- ScAu2Sn in Fm-3m: r2SCAN ε′(633 nm) -11, ε_2 at 633 nm 19
- Sc2Pt2Au in P4/mbm: r2SCAN imaginary part of the dielectric constant due to interband transitions at 0.5 eV 88, imaginary part of the dielectric constant due to interband transitions at 0.75 eV 47, imaginary part of the dielectric constant due to interband transitions at 1 eV 32, imaginary part of the dielectric constant due to interband transitions at 1.25 eV 30, imaginary part of the dielectric constant due to interband transitions at 1.5 eV 18, imaginary part of the dielectric constant due to interband transitions at 2 eV 15
- HI8 in P-1: r2SCAN+rVV10 NN H–I separation 1.93 Å, shortest I–I distance 2.89 Å
- cubic LaYIrPd in F-43m: r2SCAN CIELAB lightness L* 74, CIELAB a* 5, b* 1, chroma (C*_ab) 5
- monoclinic CsIn(HPO4)2 in P21/c: r2SCAN Cs 5p PDOS per atom integrated over occupied states 6.0, occupied Cs 5p band centre relative to the VBM -5.87 eV, In 5s PDOS per atom integrated over occupied states 0.5, occupied In 5s band centre relative to the VBM -6.24 eV, In 5p PDOS per atom integrated over occupied states 0.8, occupied In 5p band centre relative to the VBM -4.56 eV
- monoclinic BiAuOSe in P21: r2SCAN CBM effective mass 0.54 m_e
- orthorhombic LaY14In in Amm2: r2SCAN plasma frequency 1.08 eV, RMS Fermi velocity 1.26 ×10⁵ m/s, product of resistivity and mean free path 58.8 ×10⁻¹⁶ Ω m², minimum plasma energy ħω_p 1.02 eV, maximum plasma frequency 1.14 eV, ρλ product along the best axis 52.6 ×10⁻¹⁶ Ω m²
- cubic Cu6GaO8Cl in Fm-3m: r2SCAN shifted to the HSE06 gap long-wavelength refractive index 4.49, ε_∞ 20.1, refractive index n (λ = 589 nm) 2.21, direct absorption onset at α = 1 μm⁻¹ 0.61 eV, calculated offset of the absorption onset above the band gap 0.00 eV, direct absorption onset at α = 10 μm⁻¹ 0.68 eV